{"formula": "Ta2NbC3", "sg": "I4/mmm", "xc": "PET-OMAD-S (machine-learned potential)", "remark": "without LO-TO splitting", "ω_max(Γ) [cm^-1]": 635}